Computed values

Crystal  Symmetry  Method  Result
NbMo3  No. 123  DFT (PBEsol)  lattice constant a 4.470 Å; lattice constant c 3.163 Å; density 10.00 g/cm³; mean distance to the nearest neighbour 2.738 Å
HfRhPtPd  No. 47  r2SCAN meta-GGA  lattice constant a 3.917 Å; lattice constant b 3.948 Å; lattice constant c 4.029 Å; density 15.53 g/cm³; mean distance to the nearest neighbour 2.781 Å
V2PtGa  No. 123  r2SCAN meta-GGA  lattice constant a 3.692 Å; lattice constant c 4.079 Å; density 10.95 g/cm³; mean distance to the nearest neighbour 2.611 Å
Mo3Ni2  C2/m  DFT (PBEsol)  lattice constant a 12.42 Å; lattice constant b 4.231 Å; lattice constant c 2.574 Å; density 10.15 g/cm³; mean distance to the nearest neighbour 2.522 Å; β of the conventional cell 101.3 °